Calculated properties

Calculations on Fe$_2$O$_4$B warwickite (P2$_1$/c, No. 14) with PBEsol+DMFT at 600 K with no U on the anions, paramagnetic, at long wavelengths (remark: with a gap that is probably too wide) yield a long-wave refractive index by DMFT of 1.83.
Calculations on Ni$_9$ZnO$_{10}$ (P$\bar{1}$, No. 2) with r²SCAN+DMFT at 600 K with no U on the anions, paramagnetic, at long wavelengths yield a long-wave refractive index by DMFT of 1.99.